First-principles data

Zn<sub>5</sub>Pr [P6/mmm] was studied in PBEsol, where its net magnetization equals 0.43 μB per atom.